Computed values

| crystal | symmetry | system | method | remark | energy relative to the C2/m order with 67% unlike pairs [meV/atom] |
|---|---|---|---|---|---|
| AgAl₃Na₂O₆ | C2/m | ordered, space group C2/m, 56% unlike pairs | PBEsol | - | -3.754 |
| Zr2TiSnS8 | C2/m | C2/m order with 33% unlike pairs | HSE06 | doubtful: it includes the strain energy of another functional's geometry | -21.02 |